Computed values

O vacancy with added H and OH near the interface of amorphous SiO2 on monolayer MoS2, at a depth of 1.8 Å in amorphous SiO2 from interface 1 by HSE06+D3(BJ) (remark: one site in one model; shallow levels aren't counted; a lower structure may be missing) => stable charge state across the band gap of monolayer MoS2 0.00 e